harmonic transition-state theory on rev-vdW-DF2 run on reaction Ru(C6H6)(tmm)* → Ru(cyclo[CCHCHCHCHCH])(tmm)* + H* on Ru(0001) precovered with 10.1 O per nm², 1.59 nm² cell, tmm: trimethylenemethane (remark: this method missed its lab check on clean surfaces' barriers; any barrier to entering the layer is left out; may be too fast, as any rise to the separated fragments isn't counted) finished: log10 of the probability of reaction per impinging gas molecule at 300 °C, provided the layer does not block it = -2.7
harmonic transition-state theory on RPBE//rev-vdW-DF2 run on the reaction Rh(C2H4)2(acac)* → Rh(C2H4)2* + acac* on Rh(211) precovered with 7.9 O per nm², 1.78 nm² cell, acac: acetylacetonate (remark: the barrier may be too high, as the path starts above the reactants' lowest state; the saddle has no imaginary mode on a rigid slab; the layer rearranges into a higher form than its reference, and a lower one may exist; any barrier to entering the layer is left out; DFT didn't follow the whole path; may be too fast, as any rise to the separated fragments isn't counted) finished: log10 of the probability of reaction per impinging gas molecule at 300 °C, provided the layer does not block it = -32.0
harmonic transition-state theory on RPBE//rev-vdW-DF2 run on Mo(PF3)6* dissociation into Mo(PF3)5* and PF3* on H-precovered Mo(110) (4.6 H/nm²), in-plane cell area 1.75 nm² (remark: any barrier to entering the layer is left out; only an estimate, as no saddle converged; may be too fast, as any rise to the separated fragments isn't counted) finished: log10 of the probability of reaction per impinging gas molecule at 300 °C, provided the layer does not block it = -16.6